DFT results

At the MACE-MPA-0 (machine-learned potential) level, LiBa4Bi3O12 in Im-3m (-1% uniaxial strain along [111]) shows an energy relative to the unstrained cell of 0.619 meV/atom and a uniaxial stress, positive in tension of -1.249 GPa.